DFT results

According to r²SCAN+rVV10, Ta6Te3S (Amm2) (remark: doubtful) has a density of states within about 0.2 eV of the Fermi level of 0.607 states/eV per atom. According to WC, the Ni-Zn-In compound NiZn<sub>2</sub>In (P6<sub>3</sub>/mmc, No. 194) has a density of states within about 0.2 eV of the Fermi level of 0.292 states/eV per atom. At the LDA (VWN) level, TiPtGe (titanium platinum germanide) (P4/nmm, No. 129) (+2.25% (001) biaxial strain, out-of-plane dimension fixed) shows a density of states within about 0.2 eV of the Fermi level of 0.370 states/eV per atom. According to DFT-PBEsol, the Hf-Pd compound Hf<sub>5</sub>Pd<sub>3</sub> (P4/mmm, No. 123) has a density of states within about 0.2 eV of the Fermi level of 0.808 states/eV per atom. At the WC level, SnSe (Pm-3m) shows a density of states within about 0.2 eV of the Fermi level of 0.512 states/eV per atom. At the MVS level, FeNiF6 (R-3) (remark: doubtful: the cells may be in different spin or electronic states, so their differences needn't come from the stated change) shows a density of states within about 0.2 eV of the Fermi level of 0.218 states/eV per atom and a spin polarisation near the Fermi level of 99.15 %. According to DFT-PBEsol, the Pu-Pt-Sn compound Pu<sub>2</sub>Pt<sub>2</sub>Sn (P4/mbm, No. 127) has a density of states within about 0.2 eV of the Fermi level of 2.957 states/eV per atom, a spin polarisation near the Fermi level of 86.96 % and a largest spin moment on one atom of 4.684 μB. According to DFT (LDA), Sc<sub>3</sub>CoGa<sub>3</sub>Ge<sub>2</sub> (scandium cobalt gallium germanide) (P-62m, No. 189) (+1.5% [1-100] uniaxial strain, lateral dimensions fixed) has a density of states within about 0.2 eV of the Fermi level of 0.343 states/eV per atom. According to DFT (LDA), Ba2RhPdSn4 (Amm2) (at 3 GPa) has a density of states within about 0.2 eV of the Fermi level of 0.438 states/eV per atom. According to DFT-r2SCAN, the Ca-Ag-Ga compound Ca<sub>3</sub>Ag<sub>2</sub>Ga (P4/mmm, No. 123) ((100) in-plane biaxial strain of +2%) has a density of states within about 0.2 eV of the Fermi level of 0.566 states/eV per atom, an energy relative to the unstrained cell of 5.245 meV/atom and a mean in-plane stress, positive in tension of 1.658 GPa. According to DFT-PBEsol, VRhTe (F-43m) has a density of states within about 0.2 eV of the Fermi level of 1.340 states/eV per atom, a mean Fermi velocity of 1.704 10⁵ m/s, a spin polarisation near the Fermi level of 99.97 %, a shear modulus (Hill average) of 25.23 GPa, a Young's modulus (Hill average) of 71.26 GPa and an elastic constant C11 of 161.3 GPa. At the BLYP level, the Pd-Pt-Ni compound PdPtNi<sub>6</sub> (P-6m2, No. 187) (ferromagnetically ordered) shows a density of states within about 0.2 eV of the Fermi level of 1.821 states/eV per atom, a spin polarisation near the Fermi level of -82.16 % and a largest spin moment on one atom of 0.695 μB. According to DFT-PBEsol, the Zr-Pt-Ag compound ZrPt<sub>6</sub>Ag (P4/mmm, No. 123) ((001) in-plane biaxial strain of -1.2%) has a density of states within about 0.2 eV of the Fermi level of 0.811 states/eV per atom, an energy relative to the unstrained cell of 4.026 meV/atom and a mean in-plane stress, positive in tension of -3.657 GPa. At the DFT-PBEsol level, CaGe<sub>2</sub> (calcium germanide) (P4<sub>2</sub>/mnm, No. 136) shows a density of states within about 0.2 eV of the Fermi level of 0.390 states/eV per atom. At the WC level, NiAs-type NbS (P63/mmc) (+3% uniaxial strain along [1-100], other dimensions held) shows a density of states within about 0.2 eV of the Fermi level of 0.683 states/eV per atom and a mean Fermi velocity of 5.062 10⁵ m/s. According to vdW-DF, Sr<sub>6</sub>Ga<sub>2</sub>O (strontium gallium oxide) (Fm-3m, No. 225) has a density of states within about 0.2 eV of the Fermi level of 1.264 states/eV per atom. According to DFT (LDA), PdO<sub>2</sub>F<sub>5</sub> (P1, No. 1) (-1.2% uniaxial strain parallel to [001]) has a density of states within about 0.2 eV of the Fermi level of 0.631 states/eV per atom. According to r²SCAN+D3(BJ), CaInCl<sub>6</sub> (calcium indium chloride) (Fm-3m, No. 225) has a density of states within about 0.2 eV of the Fermi level of 1.164 states/eV per atom. According to MS0, Pt<sub>2</sub>NdSiGe (I4mm, No. 107) (sheared by +3.6% between the [001] and [100] axes) has a density of states within about 0.2 eV of the Fermi level of 0.755 states/eV per atom, a spin polarisation near the Fermi level of 0.90 % and a largest spin moment on one atom of 2.654 μB. At the DFT-r2SCAN level, Ba<sub>2</sub>IrN<sub>6</sub> (barium iridium nitride) (Fm-3m, No. 225) (keeping the Ba<sub>2</sub>IrO<sub>6</sub> lattice) shows a density of states within about 0.2 eV of the Fermi level of 1.230 states/eV per atom. According to AM05, MoRh8 (I4/mmm) (-1% biaxial strain in the (001) plane) has a density of states within about 0.2 eV of the Fermi level of 1.016 states/eV per atom. At the HISS level, the Fe-Co-Ni compound FeCo<sub>3</sub>Ni<sub>3</sub> (Cm, No. 8) shows a density of states within about 0.2 eV of the Fermi level of 0.259 states/eV per atom, a spin polarisation near the Fermi level of -22.85 % and a largest spin moment on one atom of 3.292 μB. According to DFT-PBEsol, the Lu-Pt-Al compound LuPt<sub>2</sub>Al (Fm-3m, No. 225) has a density of states within about 0.2 eV of the Fermi level of 0.425 states/eV per atom and a mean Fermi velocity of 8.171 10⁵ m/s. According to DFT-r2SCAN, IrPt<sub>2</sub>PdSi<sub>4</sub> (iridium platinum palladium silicide) (Pm, No. 6) ((010) in-plane biaxial strain of +2%) has a density of states within about 0.2 eV of the Fermi level of 0.213 states/eV per atom, an energy relative to the unstrained cell of 9.072 meV/atom and a mean in-plane stress, positive in tension of 4.560 GPa. At the DFT-r2SCAN level, the Ni-Au-Cu-Sn compound Ni<sub>2</sub>AuCuSn<sub>4</sub> (P-3m1, No. 164) shows a density of states within about 0.2 eV of the Fermi level of 0.395 states/eV per atom. According to BLYP, HfZr2C2 (P3m1) has a density of states within about 0.2 eV of the Fermi level of 0.266 states/eV per atom. According to AM05, A15 AuV<sub>3</sub> ((111) in-plane biaxial strain of +0.75%) has a density of states within about 0.2 eV of the Fermi level of 1.804 states/eV per atom. At the r²SCAN-L level, Y<sub>2</sub>CuGe<sub>6</sub> (yttrium copper germanide) (Amm2, No. 38) (+2% uniaxial strain parallel to [010]) shows a density of states within about 0.2 eV of the Fermi level of 0.248 states/eV per atom. According to r²SCAN+rVV10, the Cs-Rb-Bi compound CsRbBi<sub>3</sub> (Fmmm, No. 69) has a density of states within about 0.2 eV of the Fermi level of 0.172 states/eV per atom. At the r²SCAN+SOC level, CoPt3Ni2Si3 (Imm2) (+0.5% uniaxial strain along [001]) shows a density of states within about 0.2 eV of the Fermi level of 0.638 states/eV per atom. According to DFT-PBEsol, Ni<sub>3</sub>IrSiGe (P-6m2, No. 187) has a density of states within about 0.2 eV of the Fermi level of 0.594 states/eV per atom. At the DFT-PBEsol level, the Zr-Ag-Zn compound ZrAgZn (P-62m, No. 189) (sheared by +1.2% between the [0001] and [1-100] axes) shows a density of states within about 0.2 eV of the Fermi level of 0.812 states/eV per atom, an energy relative to the unstrained cell of 0.332 meV/atom and a shear stress of 0.537 GPa.